Simulation summary

DFT-PBEsol run on orthorhombic LaYO3, (001) plane strained biaxially by +1.2% finished: lowest optical-branch frequency at the BZ center (negative for an imaginary mode) = 71.16 cm-1, average high-frequency dielectric constant = 4.643, n_avg (long-wavelength limit, mean over directions) = 2.155